## CsPbInBr5Cl (space group P1)
SevenNet-l3i5 (machine-learned potential) results
volume: 43.6 Å³ per atom

## RbNiBr3 (space group P63/mmc, #194), (10-10) facet, 6.3 Å film
HSE06 results
remark: not the ground state
net moment: 0.40 μB per atom